{"formula": "In2(CO3)3", "sg": "R32", "xc": "r²SCAN", "volume [Å³ per atom]": 11.6}
{"formula": "magnesium indium gallium telluride Mg4InGa7Te16", "sg": "P-4", "xc": "the study of doping limits (r2SCAN, against HSE06's band edges)", "p-type doping limit above the valence-band top [eV]": 0.77, "n-type doping limit below the conduction-band bottom [eV]": 0.74, "lower doping limit [eV]": 0.74}